First-principles data

Crystal & Symmetry & Case & Functional & Remark & Defect formation energy [eV] \\
\hline
MgHgTe2 & P-4m2 & neutral Li interstitial, 32-atom cell, from the pure elements & r2SCAN meta-GGA & doubtful & -0.62 \\
orthorhombic HgNa$_{2}$Br$_{4}$ & Cmmm & neutral missing sodium atom, 28-site supercell, all Δμ = 0 relative to the elemental phases & DFT (PBEsol) & - & 3.97 \\